Computed values

crystal	space group	functional	result
CuNb5B3	Pmc2_1	PET-MAD, harmonic, on a structure that the potential relaxed and DFT didn't	lowest optical phonon at Γ (negative if imaginary) by a learned potential 25 cm⁻¹; highest phonon at Γ without the LO shift by a learned potential 672 cm⁻¹; lowest phonon among the waves that double the cell (negative if imaginary) by a learned potential -32 cm⁻¹; most imaginary phonon (negative, or 0 if there is none) by a learned potential -32 cm⁻¹; top of the phonon spectrum by a learned potential 672 cm⁻¹
Ni5CoSi3	Amm2	a learned potential, harmonic, on a structure that the potential relaxed and DFT didn't	lowest optical phonon at Γ (negative if imaginary) by a learned potential 145 cm⁻¹; highest phonon at Γ without the LO shift by a learned potential 418 cm⁻¹; lowest phonon among the waves that double the cell (negative if imaginary) by a learned potential 87 cm⁻¹; most imaginary phonon (negative, or 0 if there is none) by a learned potential 0 cm⁻¹; top of the phonon spectrum by a learned potential 428 cm⁻¹; mean phonon frequency by a learned potential 242 cm⁻¹